added Co atom in a-GeSe, defect charge +3, E_F at mid-gap, mean over cells (lowest-energy site in each) by PBEsol on r²SCAN geometries (remark: not checked against measurements; a learned potential made the glass) -> solution energy (against bulk Co) 0.25 eV, solution energy (against a free Co atom) -5.57 eV
TiSi2 [Cmcm], interstitial Re by optB86b-vdW on r²SCAN geometries (remark: not checked against measurements) -> solution energy (against bulk Re) 2.73 eV
hexagonal NbB2 [P6/mmm], Al interstitial by r²SCAN (remark: not checked against measurements; the ideal crystal is unstable in this method; it pushes an atom of B off its site) -> solution energy (against bulk Al) 7.97 eV
Ti2CN [I41/amd], Cl trapped at a vacancy of C, Cl next to 6 Ti and 5 N and 7 C, one N atom moved from its own site to a site of C, including the vacancy's formation, Cl taken from HCl with release of H2, removed C referred to the pure element by r²SCAN (remark: not checked against measurements) -> solution energy (without zero-point energy) 2.75 eV, solution energy (with zero-point energy) 2.77 eV
cubic Al2Pt [Fm-3m], Os on the Al site by PBEsol on r²SCAN geometries (remark: not checked against measurements) -> solution energy (against bulk Os and bulk Al) 2.77 eV
calcium interstitial in amorphous hydrogenated silicon, 10 at.% hydrogen, for q = 0, averaged over cells with only the lowest-energy site of each counted by DD-PBE0 on r²SCAN geometries (remark: not checked against measurements; a learned potential made the glass; the glass settled further in some cells) -> solution energy (against a free Ca atom) -3.28 eV
amorphous phase of In2O3, one He atom, deepest energy well in a single cell, centered 2.28 Å from the closest atom of the undisturbed matrix, with a closest contact of 2.36 Å between He and In by rev-vdW-DF2 on r²SCAN+rVV10 geometries (remark: not checked against measurements; a learned potential made the glass) -> solution energy (from the free gas, negative if bound) 0.54 eV
orthorhombic ZrSi2 [Cmcm], Pt on the Zr site by optB86b-vdW on r²SCAN geometries (remark: not checked against measurements) -> solution energy (against bulk Pt and bulk Zr) 2.52 eV
hexagonal AlTa2C [P6_3/mmc], Cd interstitial by PBEsol on r²SCAN geometries (remark: not checked against measurements; it pushes an atom of Al off its site) -> solution energy (against bulk Cd) 3.02 eV
Mo2C [Pbcn], interstitial Pd by PBEsol on r²SCAN geometries (remark: not checked against measurements) -> solution energy (against bulk Pd) 5.34 eV
RuAl [Pm-3m], Rh on Al's site, rich limits set by the pure elements or spontaneous vacancies, ignoring other compounds by PBEsol on r²SCAN geometries (remark: not checked against measurements) -> solution energy (Ru-rich, Rh from bulk Rh) 0.94 eV, solution energy (Al-rich, Rh from bulk Rh) 2.20 eV
amorphous ZrSiO4, one N2 molecule, at one cell's lowest site, centred 2.47 Å from the nearest atom of the undisturbed glass, closest contact N to O 2.62 Å by PBE0-D3(BJ) on r²SCAN+rVV10 geometries (remark: not checked against measurements; a learned potential made the glass) -> solution energy (from the free gas, negative if bound) 0.20 eV
cubic WN [Pm-3m], Nb interstitial by PBEsol on r²SCAN geometries (remark: not checked against measurements) -> solution energy (against bulk Nb) -1.11 eV
tetragonal AlTiN2 [I4_1/amd], V_Ti–Cl complex, neighbours of Cl: 6 N, 3 Ti, 1 Al, one host Al hopped from its site into a site of Ti, vacancy creation counted, Cl from Cl2 gas, removed Ti to the pure element by RPBE on rescaled r²SCAN geometries (remark: not checked against measurements) -> solution energy (without zero-point energy) 7.90 eV, solution energy (with zero-point energy from r2SCAN) 7.95 eV
NiSi2 [Fm-3m], Ca on Si's site, rich limits set by the pure elements or spontaneous vacancies, ignoring other compounds by RPBE on r²SCAN geometries (remark: not checked against measurements) -> solution energy (Ni-rich, Ca from bulk Ca) 0.78 eV, solution energy (Si-rich, Ca from bulk Ca) 1.25 eV
Ru2Al3 [I4/mmm], Re on Al's site, the lowest of the inequivalent sites, rich limits set by the pure elements or spontaneous vacancies, ignoring other compounds by optB86b-vdW on r²SCAN geometries (remark: not checked against measurements) -> solution energy (Ru-rich, Re from bulk Re) 0.68 eV, solution energy (Al-rich, Re from bulk Re) 1.79 eV
orthorhombic Ni2Si [Pnma], Ga on the Ni site, lowest-energy inequivalent site, rich limits bounded by the elemental phases or spontaneous vacancy formation, competing compounds not considered by PBEsol on r²SCAN geometries (remark: not checked against measurements) -> solution energy (Ni-rich, Ga from bulk Ga) 1.57 eV, solution energy (Si-rich, Ga from bulk Ga) 0.64 eV
OsAl [Pm-3m], He trapped at a vacancy of Al, He next to 7 Al and 7 Os, one Os atom moved from its own site to a site of Al, including the vacancy's formation, He taken from He gas, removed Al referred to the pure element by r²SCAN (remark: not checked against measurements) -> solution energy (without zero-point energy) 4.94 eV, solution energy (with zero-point energy) 5.03 eV
hexagonal VN [P-6m2], Ge on the N site by RPBE on r²SCAN geometries (remark: not checked against measurements) -> solution energy (against bulk Ge and N2) 6.88 eV
orthorhombic RhSi [Pnma], La on the Rh site by optB86b-vdW on r²SCAN geometries (remark: not checked against measurements) -> solution energy (against bulk La and bulk Rh) 3.12 eV
amorphous Ga2O3, one triplet O2 molecule, at one cell's lowest site, centred 2.59 Å from the nearest atom of the undisturbed glass, closest contact O to O 2.58 Å by r²SCAN on r²SCAN+rVV10 geometries (remark: not checked against measurements; a learned potential made the glass; the search can miss sites where the gas takes an electron or reacts) -> solution energy (from the free gas, negative if bound) 0.27 eV
hexagonal NbSi2 [P6_222], La on the Nb site, rich limits from the elemental reference phases or the onset of spontaneous vacancy formation, neglecting secondary compound phases by RPBE on r²SCAN geometries (remark: not checked against measurements) -> solution energy (Nb-rich, La from bulk La) 4.00 eV, solution energy (Si-rich, La from bulk La) 2.42 eV
added Sn atom in a-SiBCN (8% H), defect charge +2, E_F at mid-gap, mean over cells (lowest-energy site in each) by DD-PBE0 on r²SCAN geometries (remark: not checked against measurements; the glass is a bond-switching model; the guest binds to a flaw of the glass in some cells; the glass settled further in some cells) -> solution energy (against a free Sn atom) -1.63 eV
RhAl [Pm-3m], Ga on Rh's site, rich limits set by the pure elements or spontaneous vacancies, ignoring other compounds by r²SCAN (remark: not checked against measurements) -> solution energy (Rh-rich, Ga from bulk Ga) 3.19 eV, solution energy (Al-rich, Ga from bulk Ga) 1.41 eV
trigonal V2N [P-31m], Os on the N site, most favorable crystallographically distinct site by r²SCAN (remark: not checked against measurements) -> solution energy (against bulk Os and N2) 7.15 eV
an extra Rh atom in borophosphosilicate glass with three B and two P to 14 Si, charge 0, mean over cells' lowest sites by r²SCAN+rVV10 on r²SCAN geometries (remark: not checked against measurements; the glass is a bond-switching model) -> solution energy (against bulk Rh) 3.32 eV, solution energy (against a free Rh atom) -2.47 eV
amorphous phase of Y2Si2O7, one Ne atom, deepest energy well in a single cell, centered 2.56 Å from the closest atom of the undisturbed matrix, with a closest contact of 2.64 Å between Ne and O by r²SCAN+rVV10 (remark: not checked against measurements; a learned potential made the glass) -> solution energy (from the free gas, negative if bound) -0.03 eV, zero-point correction to the solution energy 0.02 eV
Ta4N5 [I4/m], Bi on N's site, the lowest of the inequivalent sites, rich limits set by the pure elements or spontaneous vacancies, ignoring other compounds by PBEsol on r²SCAN geometries (remark: not checked against measurements) -> solution energy (Ta-rich, Bi from bulk Bi) 6.42 eV, solution energy (N-rich, Bi from bulk Bi) 8.69 eV
added Ti atom in a-HfO2, defect charge +3, E_F at mid-gap, mean over cells (lowest-energy site in each) by PBEsol on r²SCAN geometries (remark: not checked against measurements; a learned potential made the glass; the glass settled further in some cells; this method may prefer other sites) -> solution energy (against bulk Ti) -2.48 eV, solution energy (against a free Ti atom) -8.30 eV
amorphous phase of Zr2Al2O7, one H2 molecule, deepest energy well in a single cell, centered 2.26 Å from the closest atom of the undisturbed matrix, with a closest contact of 2.01 Å between H and O by r²SCAN on r²SCAN+rVV10 geometries (remark: not checked against measurements; a learned potential made the glass; for the intact gas, which may also react with the glass) -> solution energy (from the free gas, negative if bound) 0.25 eV
trigonal Al3Ni2 [P-3m1], Cr on the Al site, most favorable crystallographically distinct site by RPBE on r²SCAN geometries (remark: not checked against measurements) -> solution energy (against bulk Cr and bulk Al) 1.86 eV
hexagonal TaSi2 [P6_222], vanadium interstitial by PBEsol on r²SCAN geometries (remark: not checked against measurements) -> solution energy (against bulk V) 3.71 eV